First-principles data

crystal, symmetry, case, theory, remark, result
Pb₂BiTaO₆, Amm2, -, HSE06@PBE, -, calculated band gap 2.37 eV
ZrSi₂O₆, C2, -, PBEsol, -, unit-cell edge length a 9.922 angstrom; lattice constant b 4.904 angstrom; lattice constant c 5.811 angstrom; density 2.861 g cm⁻³; ⟨dNN⟩ 1.662 angstrom; angle β between the conventional lattice vectors a and c 92.25 °
Ga₈P₃As₃Sb₂, Pm, -, r2SCAN, -, hole eff. mass (directional harmonic avg.) 0.138 mₑ
Bi₂FeAlO₆, P4/mmm, external pressure of 6 GPa, PBEsol, -, electronic density of states near the Fermi level (within about 0.2 eV) 0.290 states/eV per atom; spin polarisation in the vicinity of the Fermi level -59.45 %
RhAg₂Cu₂Al₅, Cm, under +4.5% shear between [001] and [010], SevenNet-l3i5 (machine-learned potential), -, strain-induced change in total energy 1.915 meV per atom; shear stress σs 0.825 GPa
SiGe, Pm, -, LDA, -, relative energy vs. the wurtzite polymorph -16.33 meV per atom
ordered In₀.₂₅Al₀.₇₅As, P4̄3m, [001] axis strained uniaxially by +2.25%, PET-OMAD-S (machine-learned potential), -, volume 24.3 A^3/atom
ScTaO₂, Pnnm, (100)-plane biaxial strain: -0.5%, MACE-MPA-0 (machine-learned potential), doubtful: it relaxed to a cell whose proportions differ from the given one's by over 8%, volume 11.5 A^3/atom
BaPbZr₂O₆, Pmm2, -, LDA, -, calculated lowest direct band-gap energy E_dir 3.566 eV
bismuth(III) telluride (Bi₂Te₃), -, "nanosheet, in-plane εxx = εyy = -1%", PBEsol, without LO-TO splitting, highest optical phonon frequency at Γ 151 cm⁻¹
WMo₃STe₇, Pm, -, r2SCAN+D3(BJ), -, enthalpy of formation -0.29 eV atom⁻¹
La₃Tl, Pm3̄m, (001)-plane biaxial strain: +1.5%, PET-MAD-S 1.6 (machine-learned potential), -, strain-induced change in total energy 0.645 meV per atom; avg. in-plane stress (+ = tension) 0.322 GPa